crystal & system & functional & remark & decadic logarithm of the kinetic constant for passing over the barrier, k in s⁻¹, at 400 °C & decadic logarithm of the kinetic constant for passing over the barrier, k in s⁻¹, at 550 °C & decadic logarithm of the kinetic constant for passing over the barrier, k in s⁻¹, at 700 °C \\
\hline
clean (110)-oriented GaSb surface & reaction Bi (adatom) + Sb (top layer) → Bi (top layer) + Sb (adatom) (an adatom's exchange into the top layer), lateral cell area of 1.58 nm² & transition-state theory on rev-vdW-DF2//r2SCAN+rVV10 & not checked against measurements & 6.4 & 7.5 & 8.3 \\